compound  space group  method  orientationally averaged effective hole mass (harmonic average) [m_0]
NaLaHf2O6  Amm2  DFT-PBE  1.382